First-principles data

formula  space group  case  theory  energy above hull after full H removal [meV/atom]
orthorhombic sodium cadmium hydride Na₂CdH₄  Fddd, No. 70  element: H  DFT (PBE)  -3